Computed values

compound; symmetry; case; theory; remark; result
(001) silicon with Hf₀.₅Zr₀.₅O₂ over an interlayer of SiO₂; -; "O atom (bonded to 2 Si at 1.61 to 1.70 Å with an angle of 160°; 1.7 Å from the defect's centre; at the Si/SiO2 interface at the channel's lower face) at a Si dangling bond (backed by two Si and one O) (charge -1; 0.1 Å into the Si from the Si/SiO2 interface at the channel's lower face) in a stack"; HSE06; one small model of the interface; ground-state intrinsic atomic orbital charge q_IAO of O -0.90 e
amorphous In-Zn oxide (In:Zn = 5:1); -; O atom (bonded to 3 In and 1 Zn at 2.04 to 2.45 Å), defect-free, quenched sample 4; r²SCAN with semicore states; "such values missed their lab check; a learned potential made the glass"; ¹⁷O quadrupolar coupling constant C_Q 4.33 MHz
4H-SiC; -; nitrogen-sulfur pair (N_{C}–S_{C}), lowest-energy configuration for each charge state; DD-r²SCAN; "the pair may not be bound; not checked against measurements"; "min eig(Pij), elastic dipole tensor, q = +2, EF − E_VBM = 0 (positive for expansion) 5.3 eV; intermediate principal double-force moment of the defect (elastic dipole, positive = expansive), charge +2, Fermi level at the top of the valence band 13.3 eV; maximum principal elastic dipole, charge +2, EF − E_VBM = 0 (positive for expansion) 15.0 eV"
otherwise hydrogen-terminated Ge(001) 2x1 surface; -; "reaction SiH3Cl(g) → SiH2Cl* + H* (dissociative adsorption; SiH2Cl goes to the Ge atom and H to the Sn atom) at the two atoms of one dimer (bare Ge and bare Sn), surface cell area 2.56 nm²"; transition-state theory on HSE06-D3(BJ)//r²SCAN+rVV10 with a ωB97M-V cluster correction; r2SCAN+rVV10 missed its lab check on barriers; "log rate (base 10, s⁻¹ per free site) with the gas at 1 Torr as the initial state, at 300 °C -3.3; log rate (base 10, s⁻¹ per free site) with the gas at 1 Torr as the initial state, at 400 °C -2.6; log rate (base 10, s⁻¹ per free site) with the gas at 1 Torr as the initial state, at 500 °C -2.0; log10 of the surface reaction rate constant in s⁻¹, starting from the adsorbed state, at 300 °C 2.1; log10 of the surface reaction rate constant in s⁻¹, starting from the adsorbed state, at 400 °C 3.5; log10 of the surface reaction rate constant in s⁻¹, starting from the adsorbed state, at 500 °C 4.6"
zinc-blende AlP; #216; substitutional zirconium on the aluminum site, q = +1; r²SCAN + T-matrix; "not checked against measurements; the defect's scattering is probably a little low; a charged defect's resonance can depend on the cell's size"; f_res,min from the phonon scattering phase shifts, sharp or broad resonance 2.6 THz
amorphous SiO₂ with 4.1 OH/nm²; -; "band of the Hf-O stretch of OH bonded to Hf (mixed with the motion of the slab's own bonds; the lower in wavenumber of 2 such; one mode per cell) at the reacting site after the step O-H* + O-Hf(OH)3* → (O)2Hf(OH)2* + H2O (earlier: HfCl4 binds at O-H and loses Cl as HCl, then H2O replaces the grafted group's Cl with OH, releasing HCl (three times)), 1.5 nm² supercell"; rev-vdW-DF2; "such values missed their lab check in r2SCAN+rVV10; one small patch, and a learned potential made the glass; the product may have lower forms; less sure, as it couples to atoms that were held"; wave number (harmonic) 595 cm⁻¹
rutile GeO₂; #136; substitutional rhodium on the germanium site, charge +1, spin 1, about D2h symmetry, nucleus: Ge with 6 O at 1.85 to 1.90 Å, 3.47 Å from the atom with the most spin, mean of 4 alike; PBEsol on HSE06 geometries; -; "CQ(⁷³Ge) 14.4 MHz; ∫(ρ↑ − ρ↓) dV over the atom's Voronoi cell 0.001 electrons"
alpha-Al2O3; R-3c; Si on Al's site next to interstitial H, net spin 1 μB at charge +1 and 0 μB at charge 0, in a metastable form at charge +1; HISS + one-dimensional multiphonon theory with HSE06 coupling; "one charge is never the lowest (negative U); such values missed their lab check badly, and real capture can be far faster"; σp (direct multiphonon, 300 K, q = 0) 1.8e-20 cm²
amorphous In-Ga mixed oxide with a molar In-to-Ga ratio of 2:1; -; "Ga atom (bonded to 4 O; 3.22 Å from the defect) at an O vacancy with one H 4.4 Å away (charge +1; as H on metal; the missing O was bonded to 1 In and 2 Ga; the metals nearest to the vacant site are Ga at 2.1 Å, Ga at 2.5 Å, In at 2.7 Å, In at 3.1 Å and Ga at 3.2 Å)"; LAK on r²SCAN geometries; "such values missed their lab check; a learned potential made the glass; the sign means little, as η is near 1"; ⁷¹Ga quadrupolar coupling constant C_Q 15.3 MHz
bare Si(100), with buckled dimers (p(2×2)); -; one impact of a neutral 25 eV Ne atom, incident along the normal, aimed at a point 0.1 Å from the highest Si atom, on a line that passes 0.10 Å from Si at the top and 1.82 Å from Si 1.4 Å below the top, slab at 0 K; r²SCAN; "not checked against measurements; the slab is thin for this impact; not converged with the k-mesh; one trajectory, not a mean"; E(relaxed slab) + E(departed species at rest) − E(initial slab) − E(free projectile) 5.75 eV
amorphous Ga-Zn mixed oxide with a molar Ga-to-Zn ratio of 1:5; -; O atom (bonded to 4 Zn at 1.95 to 2.02 Å) (the lower in coupling of 2 such), pristine, quenched model 3; LAK on r²SCAN geometries; "such values missed their lab check; a learned potential made the glass"; ¹⁷O quadrupolar coupling constant C_Q 2.09 MHz
vacuum-separated Hf₀.₅Zr₀.₅O₂ (001) slab containing 6 cation planes and constructed from the non-centrosymmetric orthorhombic structure (space group Pca2_1); -; polar axis c, Hf and Zr in alternate planes, 1×2 cell, with 2 × (OH⁻ added on the positive face and H⁺ added on the negative face), doped with 1 La for Hf and 1 F for O per 53 Å² cell, dopants in the outermost cation layer at the polarization's negative face; LDA on r²SCAN+rVV10 geometries; not checked against measurements; E_sol, La from hexagonal La₂O₃ and HF, monoclinic HfO₂ and H₂O given off -2.903 eV per La
Al₃Ir; #194; freestanding (101̄0) thin film (t = 0.83 nm), 7-layer slab, Al-terminated on both sides; RPBE on rescaled r²SCAN geometries; not checked against measurements; "excess energy with respect to bulk at 0 K with metallic aluminum as the reference for surplus atoms 0.299 eV/atom; excess energy per unit nominal surface area at 0 K with metallic aluminum as the reference for surplus atoms 1.27 J m⁻²"
pristine Ir(111); -; "band of the C-C stretch of CH bonded to two C and Ir (mixed with the bend of CH bonded to two C and Ir; the highest in wavenumber of 3 such; one mode per cell) at the reacting site after the step RuCp2 → Ru(C5H5)* + C5H5*, 1.0 nm² supercell"; PBEsol; the product may have lower forms; mean bond distance of the stretching bonds 1.462 Å
R3m InGaZnO₄ with 11.1% of the Ga atoms replaced by As (1.4×10²¹ cm⁻³); -; host crystal with unmixed Ga and Zn layers at its undoped r2SCAN lattice constants, regularly spaced neutral dopants on sites with mirror symmetry only, without spin-orbit effects; TASK on r²SCAN geometries; "not checked against measurements; another form is close in energy, and other methods may prefer it"; "VBM energy of the doped crystal relative to the pristine VBM, after alignment at the host cores -0.004 eV; valence-band-edge spectral weight after doping 99 %; percentage contribution of arsenic to the valence band maximum (VBM) 0.1 %"
initially bare Ru(0001), then modified (added Cl: 15.9 per nm²); -; recoil ejection of Cl from the surface, kick along the outward normal to the Cl atom, which has 1 Cl-Ru bond to the surface and is outermost, 0.76 nm² cell at 0 K, one trajectory after a recoil of 3.496 eV; r²SCAN molecular dynamics; -; "magnetic moment from the spin density inside the Cl's atomic spheres at a simulation time of 13.69 fs 0.02 Bohr magnetons; magnetic moment from the spin density inside the Cl's atomic spheres at a simulation time of 25.8 fs 0.09 Bohr magnetons; magnetic moment from the spin density inside the Cl's atomic spheres at a simulation time of 43.33 fs 0.30 Bohr magnetons; magnetic moment from the spin density inside the Cl's atomic spheres at a simulation time of 68.72 fs 0.38 Bohr magnetons; magnetic moment from the spin density inside the Cl's atomic spheres at a simulation time of 98.86 fs 0.46 Bohr magnetons; magnetic moment from the spin density inside the Cl's atomic spheres at a simulation time of 134.59 fs 0.53 Bohr magnetons"
amorphous In-Ga oxide (In:Ga = 1:5); -; "Ga atom (neighbours O at 1.80, 1.84, 1.90 and 2.11 Å; nearest metal Ga at 2.96 Å; 1.79 Å from the defect) at an O vacancy (charge +2; the missing O was bonded to 3 Ga; nearest metals Ga at 1.8 Å, Ga at 1.9 Å, Ga at 3.3 Å, Ga at 3.5 Å and Ga at 3.6 Å)"; r²SCAN ΔSCF; "not checked against measurements; a learned potential made the glass; includes a lasting rearrangement of the glass; without the cell's charged background, about 0.2 eV higher per unit of positive charge"; core-electron binding energy shift ΔCEBE of Ga 2p from the Ga mean in the defect-free film 0.82 eV
single P adatom on clean TaC(100); -; -; RPBE; the same calculation in r2SCAN+rVV10 missed its lab check on barriers; hopping diffusion barrier E_hop along the lowest-barrier direction 0.844 eV
HfZrO4; Pc; La on Zr's site next to W on Hf's site, polar orthorhombic phase, Hf and Zr in alternate (001) planes, charge -1, spin 1, about C1 symmetry, nucleus: O with 1 W at 2.06 Å, 1 Hf at 2.15 Å and 1 Zr at 2.17 Å, 2.06 Å from the atom with the most spin; r²SCAN on HSE06 geometries; -; "CQ(¹⁷O) 2.70 MHz; ∫(ρ↑ − ρ↓) dV over the atom's Voronoi cell 0.071 electrons"
gaseous SnMe2(OMe); -; name: methoxodimethyltin; binary-encounter-Bethe (BEB) theory on G0W0 levels//ωB97X-D3(BJ); this method missed its lab check; maximum total electron-impact ionization cross section 15.9 Å²
wurtzite GaN; #186; aluminum-beryllium pair (Al_{Ga}–Be_{Ga}), charge 0, spin 1/2, about Cs symmetry, nucleus: N with 4 Ga at 1.95 Å, 2.99 Å from the atom with the most spin, mean of 2 alike; r²SCAN on HSE06 geometries; in a test radical the isotropic part was over 25% off the all-electron value; "isotropic hyperfine parameter A_iso of ¹⁴N 4.60 MHz; ¹⁴N anisotropic hyperfine constant b (A∥ = a + 2b) 2.79 MHz"
zinc-blende SiGe; F-43m; Sn on Ge's site next to interstitial F, an ordered alloy, charge +1, C1 but nearly Cs symmetry, local vibrational mode: the 4th highest of 5 found about its light atoms, in a phonon gap; r²SCAN; the defect has a further local mode, which wasn't calculated; "fractional contribution of a nearby silicon atom to the kinetic energy of the mode (greater of 2 such contributions) 0.26; kinetic energy distribution (KED) fraction for one silicon atom 1.68 Å from the defect's fluorine 0.20; proportion of the vibrational mode's kinetic energy localised on the fluorine of the defect 0.15; fraction of the mode's kinetic energy on a nearby Si atom (smaller contribution of 2 such atoms) 0.11; kinetic energy distribution (KED) fraction for one tin atom 2.14 Å from the defect's fluorine 0.03"
amorphous In-Ga-Zn oxide (In:Ga:Zn = 3:1:1); -; "O atom (bonded to 1 In, 1 Ga and 1 Zn; 3.17 Å from the defect) at an O vacancy holding two H (charge 0; as two H on metals; the missing O was bonded to 2 In and 1 Ga; nearest metals In at 1.8 Å, Ga at 2.0 Å, In at 2.9 Å, Zn at 3.1 Å and In at 3.3 Å)"; HSE06 on r²SCAN geometries; "such values missed their lab check; a learned potential made the glass; includes a lasting rearrangement of the glass"; ¹⁷O quadrupolar coupling constant C_Q 5.06 MHz
vacuum-separated Hf₀.₅Zr₀.₅O₂ (010) slab containing 6 cation planes and constructed from the non-centrosymmetric orthorhombic structure (space group Pca2_1); -; polar axis c, Hf and Zr in alternate planes, 2×1 cell, bare, doped with 1 Ge for Hf per 53 Å² cell, dopants in the middle layers; r²SCAN on r²SCAN+rVV10 geometries; not checked against measurements; "Ge dopant formation energy with rutile GeO₂ as source and monoclinic HfO₂ as sink 0.284 eV per Ge; magnitude of the dopant-induced change in the vacuum potential step across the slab 0.24 eV"